Calculated properties

B3LYP-D4/C-PCM with no outer waters run on [Mg(HO2)(OH)(H2O)3]⁰(aq), trigonal bipyramidal, singlet, ligand bound by 1 O, protonated at O; ligand, in any protonation state: peroxide finished: O-H bond length of the most positive H = 0.970 Å, zero-point energy = 266.0 kJ/mol, coordination number of Mg = 5
B3LYP-D4/C-PCM with no outer waters run on [BiCl(H2O)7]²⁺ in aqueous solution, dodecahedral, singlet finished: O-H bond length of the most positive H = 0.972 Å, zero-point energy = 441.7 kJ/mol, coordination number of Bi = 8
B3LYP-D4/C-PCM with no outer waters run on C4H6O6 in aqueous solution, singlet, protonated at alcohol O ×2 and carboxyl O ×2; ligand, in any protonation state: L-tartrate finished: O-H bond length of the most positive H = 0.977 Å, zero-point energy = 299.2 kJ/mol
B3LYP-D4/C-PCM with no outer waters run on [Sn(C6H6O7)(OH)2(H2O)2]⁰(aq), distorted octahedral, singlet, ligand bound by 1 alcohol O and 1 carboxyl O, protonated at carboxyl O ×2; ligand, in any protonation state: citrate finished: O-H bond length of the most positive H = 0.975 Å, zero-point energy = 545.3 kJ/mol, coordination number of Sn = 6
B3LYP-D4/C-PCM with no outer waters run on aqueous [Ni(HO2)3(H2O)3]⁻, octahedral, triplet, ligand bound by 3 O, protonated at O ×3; ligand, in any protonation state: peroxide finished: O-H bond length of the most positive H = 0.971 Å, zero-point energy = 325.5 kJ/mol, coordination number of Ni = 6
B3LYP-D4/C-PCM with no outer waters run on [MoOF5(OH)]2- in aqueous media, pentagonal bipyramidal, singlet finished: O-H bond length of the most positive H = 0.971 Å, zero-point energy = 70.9 kJ/mol, coordination number of Mo = 7
B3LYP-D4/C-PCM with no outer waters run on [Ce(C2HO4)(H2O)7]²⁺ in aqueous solution, capped square antiprismatic, doublet, ligand bound by 2 carboxyl O, protonated at carboxyl O; ligand, in any protonation state: oxalate finished: O-H bond length of the most positive H = 0.983 Å, zero-point energy = 535.8 kJ/mol, coordination number of Ce = 9
B3LYP-D4/C-PCM with no outer waters run on [In(C6H15NO3)(H2O)3]3+ cation in aqueous media, capped octahedral, singlet, ligand bound by 3 alcohol OH and 1 amine N, protonated at coordinated alcohol O ×3; ligand, in any protonation state: triethanolamine finished: O-H bond length of the most positive H = 0.973 Å, zero-point energy = 790.2 kJ/mol, coordination number of In = 7